First-principles data

1. beta-Ga2O3, C_i, M_tot = 0 μ_B at q = +2, M_tot = 1 μ_B at q = +1: r2SCAN + one-dimensional multiphonon theory with HSE06 coupling (remark: one charge is never the lowest (negative U); from an extrapolated curve; other routes probably dominate; such values missed their lab check badly, and real capture can be far faster) direct multiphonon electron capture cross-section at 300 K, charge state +2 6.8e-18 cm²
2. diamond cubic Si (Fd-3m), interstitial H, net spin 0 μB at charge +1 and 1 μB at charge 0: r2SCAN + one-dimensional multiphonon theory with HSE06 coupling (remark: one charge is never the lowest (negative U); from an extrapolated curve; other routes probably dominate; such values missed their lab check badly, and real capture can be far faster) direct multiphonon electron capture cross-section at 300 K, charge state +1 1.5e-14 cm²
3. 4H-CSi (P63mc, No. 186), O_C, k-type C site, M = 1 μB (q = +1), M = 0 μB (q = 0), metastable structure at q = +1: HSE06 + one-dimensional multiphonon theory (remark: such values missed their lab check badly, and real capture can be far faster) hole capture cross section by direct multiphonon emission at 300 K for the defect in charge state 0 7.2e-17 cm², hole capture cross section by direct multiphonon emission at 150 K for the defect in charge state 0 3.9e-17 cm², hole capture cross section by direct multiphonon emission at 450 K for the defect in charge state 0 1.3e-16 cm², nonradiative hole capture coefficient at 300 K, direct multiphonon emission, for a centre initially in charge state 0 6.6e-10 cm³/s, thermal activation energy of σ_p near 300 K, hole capture by the defect in charge state 0 0.04 eV
4. GaN, Ir_i, M_tot = 0 μ_B at q = +1, M_tot = 1 μ_B at q = 0: HSE06 + one-dimensional multiphonon theory (remark: a lower electronic state was found; from an extrapolated curve; depends on where the coupling is taken; such values missed their lab check badly, and real capture can be far faster) hole capture cross section by direct multiphonon emission at 300 K for the defect in charge state 0 1.5e-19 cm², hole capture cross section by direct multiphonon emission at 150 K for the defect in charge state 0 7.1e-20 cm², hole capture cross section by direct multiphonon emission at 450 K for the defect in charge state 0 3.7e-19 cm², nonradiative hole capture coefficient at 300 K, direct multiphonon emission, for a centre initially in charge state 0 1.5e-12 cm³/s, thermal activation energy of σ_p near 300 K, hole capture by the defect in charge state 0 0.05 eV
5. zinc-blende GaAs (F-43m), Pt on Ga's site, net spin 0 μB at charge -1 and 1 μB at charge -2: DD-r2SCAN + one-dimensional multiphonon theory with HSE06 coupling (remark: the spin is unsure; a lower electronic state was found; the carrier changes its orbital on the way; such values missed their lab check badly, and real capture can be far faster) direct multiphonon electron capture cross-section at 300 K, charge state -1 1.7e-17 cm²
6. monoclinic HfO2 (P21/c, No. 14), Ir_i, M_tot = 0 μ_B at q = +3, M_tot = 1 μ_B at q = +2: HSE06 + one-dimensional multiphonon theory (remark: a lower electronic state was found; from an extrapolated curve; other routes probably dominate; such values missed their lab check badly, and real capture can be far faster) direct multiphonon electron capture cross-section at 300 K, charge state +3 2.2e-20 cm², direct multiphonon electron capture cross-section at 150 K, charge state +3 1.2e-20 cm², direct multiphonon electron capture cross-section at 450 K, charge state +3 4.5e-20 cm², C_n (300 K, direct multiphonon capture, defect charge q = +3 before capture) 2e-13 cm³/s, E_a of the electron capture cross section around 300 K, defect initially in charge state +3 0.04 eV
7. HfO4Zr (Pc, No. 7), Mn_Hf, M_tot = 2 μ_B at q = +1, M_tot = 3 μ_B at q = 0: r2SCAN + one-dimensional multiphonon theory with HSE06 coupling (remark: the spin is unsure; may be a broken-symmetry spin state; the host also self-traps holes; from an extrapolated curve; such values missed their lab check badly, and real capture can be far faster) hole capture cross section by direct multiphonon emission at 300 K for the defect in charge state 0 6.2e-17 cm²
8. α-quartz O2Si (P3221, No. 154), Bi_Si, M_tot = 1 μ_B at q = 0, M_tot = 0 μ_B at q = -1: r2SCAN + one-dimensional multiphonon theory with HSE06 coupling (remark: one vibration describes it poorly; other routes probably dominate; such values missed their lab check badly, and real capture can be far faster) hole capture cross section by direct multiphonon emission at 300 K for the defect in charge state -1 1.1e-18 cm²
9. InGaZnO4 (P2/m), vacancy of Ga next to interstitial H, with its cations ordered, net spin 1 μB at charge -1 and 0 μB at charge -2: HISS + one-dimensional multiphonon theory with HSE06 coupling (remark: one charge is never the lowest (negative U); depends on where the coupling is taken; such values missed their lab check badly, and real capture can be far faster) direct multiphonon electron capture cross-section at 300 K, charge state -1 1.6e-20 cm²
10. β-Si3N4 (P63/m), interstitial Fe, net spin 3 μB at charge +1 and 2 μB at charge 0: HISS + one-dimensional multiphonon theory with HSE06 coupling (remark: other routes probably dominate; such values missed their lab check badly, and real capture can be far faster) direct multiphonon electron capture cross-section at 300 K, charge state +1 6.9e-19 cm²
11. C (Fd-3m, No. 227), Hf_C, M_tot = 0 μ_B at q = 0, M_tot = 1 μ_B at q = -1: HISS + one-dimensional multiphonon theory with HSE06 coupling (remark: such values missed their lab check badly, and real capture can be far faster) direct multiphonon electron capture cross-section at 300 K, charge state 0 1.8e-15 cm²
12. alpha-Al2O3 (R-3c, No. 167), H_i, M_tot = 1 μ_B at q = 0, M_tot = 0 μ_B at q = -1: HSE06 + one-dimensional multiphonon theory (remark: one charge is never the lowest (negative U); other routes probably dominate; such values missed their lab check badly, and real capture can be far faster) hole capture cross section by direct multiphonon emission at 300 K for the defect in charge state -1 1.1e-24 cm², hole capture cross section by direct multiphonon emission at 450 K for the defect in charge state -1 4.2e-24 cm², nonradiative hole capture coefficient at 300 K, direct multiphonon emission, for a centre initially in charge state -1 8.5e-18 cm³/s
13. monoclinic O2Zr, S_O, O site, CN = 3 (Zr), d_avg = 2.09 Å, M = 0 μB (q = 0), 1 μB (q = -1): HSE06 + one-dimensional multiphonon theory (remark: from an extrapolated curve; near or past the s-wave limit, so it only shows fast capture; such values missed their lab check badly, and real capture can be far faster) direct multiphonon electron capture cross-section at 300 K, charge state 0 7.3e-15 cm², direct multiphonon electron capture cross-section at 150 K, charge state 0 5.4e-15 cm², direct multiphonon electron capture cross-section at 450 K, charge state 0 9.5e-15 cm², C_n (300 K, direct multiphonon capture, defect charge q = 0 before capture) 4.9e-08 cm³/s, E_a of the electron capture cross section around 300 K, defect initially in charge state 0 0.02 eV
14. AlN, B_Al, M_tot = 1 μ_B at q = +1, M_tot = 0 μ_B at q = 0: HISS + one-dimensional multiphonon theory with HSE06 coupling (remark: the carrier changes its orbital on the way; from an extrapolated curve; such values missed their lab check badly, and real capture can be far faster) hole capture cross section by direct multiphonon emission at 300 K for the defect in charge state 0 7.4e-18 cm²